Simulation summary

## NdPd2Sn2 (I4/mmm)
r²SCAN results
remark: doubtful: the cell isn't fully relaxed
D(E) averaged from about 0.2 eV below to about 0.2 eV above EF: 3.293 states/eV per atom
spin polarisation in the vicinity of the Fermi level: 81.62 %
highest spin moment of any atom: 3.108 Bohr magnetons

## TaVNi6 (Pmm2), +2.4% isotropic strain within the (010) plane
SOGGA results
D(E) averaged from about 0.2 eV below to about 0.2 eV above EF: 0.757 states/eV per atom
elastic strain energy: 17.63 meV atom⁻¹
average in-plane stress (σxx + σyy)/2 (tensile > 0): 10.28 GPa

## ordered Sn2.5Si0.5C2 (Cm), under 8 GPa
LDA results
D(E) averaged from about 0.2 eV below to about 0.2 eV above EF: 0.312 states/eV per atom

## BaNbB4 (P6/mmm)
TM results
D(E) averaged from about 0.2 eV below to about 0.2 eV above EF: 0.308 states/eV per atom